First-principles data

Formula & Case & Method & Remark & Result \\
\hline
monoclinic HfO2, space group P21/c & coherent with the (111) plane of the polar phase at -1% biaxial strain, in its own most stable orientation & DFT-PBEsol & not checked against measurements; the monoclinic phase is strongly distorted & mean static relative permittivity at constant strain 21.8; clamped static ε⊥, with the long axis at approx. 55° and the twofold axis at approx. 55° to the film normal and the normal within its acute angle 20.3; mean high-frequency relative permittivity 4.94; minimum principal value of the static relative permittivity tensor at fixed strain 15.3; intermediate principal low-frequency dielectric constant at constant strain, ionic plus electronic 21.3; largest principal static dielectric constant at fixed strain 28.8 \\
initially bare Al(110), after adsorbing 2.2 Br per nm² & 0.90 nm² cell & RPBE//r2SCAN+rVV10 & r2SCAN+rVV10 missed its lab check on level shifts & work function 4.87 eV; work-function difference, modified minus unmodified surface 0.85 eV \\
bare Mo(110) & reaction aniline → NHPh* + H* (dissociative adsorption), 1.12 nm² cell & rev-vdW-DF2//r2SCAN+rVV10 & r2SCAN+rVV10 missed its lab check on barriers & ΔE‡ (from the adsorbed state) 0.90 eV; relative energy of the transition state (zero = separated reactants) -2.26 eV; reverse barrier height Eb,rev 0.89 eV \\
Ru (0001), bare & TaCl5 adsorbed, lateral cell area: 1.01 nm² & r2SCAN+rVV10 & - & molecular adsorption energy (negative if bound) -4.08 eV \\
polar orthorhombic (Pca21) ZrO2 with Co on 9.38% of the cation sites and compensating vacancies on 4.69% of the O sites & σ = 0, single SQS configuration, Zr29Co3O61 & DFT-PBEsol & not checked against measurements; the gap is narrow, which makes responses unsure & BH 195 GPa; GH 80 GPa \\
Cu2O(100) with 5.6 bridging OH per nm² (a model of copper's native oxide) & reaction CoCp(CO)2 → C7H4CoO2* + H* (by C-H scission; CoCp(CO)2 = dicarbonyl(cyclopentadienyl)cobalt), 1.43 nm² cell, gas at 10 Pa & transition-state theory on HSE06-D3(BJ)//r2SCAN+rVV10 & r2SCAN+rVV10 missed its lab check on sticking probabilities; with estimated vibrations & Arrhenius activation energy of the reaction from the adsorbed state at 250 °C 1.26 eV; log10(k/s⁻¹) from the adsorbed state at 250 °C 0.3; base-10 logarithm of the reverse rate coefficient in s⁻¹ at 250 °C -1.2; log10 of the site-normalised forward rate (s⁻¹) at 250 °C, reverse step neglected -5.5 \\
Si(110) surface with its remaining dangling bonds terminated by H & reaction GeCl4(g) → GeCl3* + Cl* (dissociative adsorption) at two top atoms that surface each other across a trough (bare Si and bare Si), 1.25 nm² slab cell & HSE06-D3(BJ)//r2SCAN+rVV10 & r2SCAN+rVV10 missed its lab check on barriers & ΔE‡ (from the adsorbed state) 0.09 eV; relative energy of the transition state (zero = separated reactants) -0.43 eV; reverse barrier height Eb,rev 2.74 eV; energetic span δE, max(Ej − Ei) with state j after state i 0.09 eV \\
amorphous Al2O3 on amorphous In3GaZn2O8 & O atom (bonded to 1 H at 1.00 Å and 2 Al at 1.80 to 1.83 Å; bonded to the added H; 2.0 Å into the amorphous Al2O3 from the interface) at an O vacancy with added 2 H (charge +4; 0.3 Å into the amorphous In3GaZn2O8 from the interface) in a stack & PBEsol ΔSCF on HSE06 geometries & atoms' shifts narrowly missed their lab check; one small model of the interface; includes a wider rearrangement of the stack; the passivant doesn't stay bonded at the defect; a lower structure may be missing & EB(O 1s, with defect) − EB(O 1s, same atom without defect) 3.33 eV; O 1s ΔBE, initial-state part (with defect minus without, same atom) 2.79 eV; O 1s ΔBE, final-state part (with defect minus without, same atom) 0.54 eV \\